Calculated properties

When a neutral Se_Te center (site 5 of 6) in Zn7SeTe6 (R3m) (vs. pure elements, 42 atoms/cell) is calculated with WC (remark: doubtful: it includes the strain energy of another functional's geometry), the formation energy E_f is -0.42 eV.
We ran PET-OMAD-S (machine-learned potential) on a neutral V_Al center (10-fold site) in SrPd4Al8 (C2/m) (vs. pure elements, 26 atoms/cell) and found that its formation energy E_f is 1.63 eV.
When a neutral Te vacancy (site 1 of 2) in Hf3SSe3Te2 (P3m1) (36-atom cell, from the pure elements) is calculated with HSE06+D3(BJ) (remark: doubtful: it includes the strain energy of another functional's geometry), the formation energy E_f is 3.73 eV.
We ran HSE06 hybrid DFT on a neutral V_Pt center (site 2 of 3) in Pt5Al (P4/mmm) (54-atom host supercell, Al-rich regime) (remark: doubtful: it includes the strain energy of another functional's geometry) and found that its formation energy E_f is 0.94 eV.